DFT results

hybrid DFT (HSE06) predicts that an As dopant on a C site (As_C) in monoclinic boron carbide (B4C) in Cm, #8 (2a site, CN = 6 (B), d_avg = 1.74 Å) has a distance from the As atom to its nearest neighbour, B (charge +1) of 1.87 Å, a displacement of the As atom from the lattice site (charge +1) of 0.18 Å, a distance from the As atom to its nearest neighbour, B (charge -1) of 1.91 Å and a displacement of the As atom from the lattice site (charge -1) of 0.29 Å.